Calculated properties

Formula & Space group & Case & Theory & Density of states within about 0.4 eV of the Fermi energy [states/eV per atom] \\
\hline
δ′-Ti₂N & - & cadmium on the titanium site (Cd_Ti), 1 in 20 & MS-B86bl & 0.509 \\
tetragonal Pt₂Ge & I4/mmm, tetragonal & - & PBEsol & 0.282 \\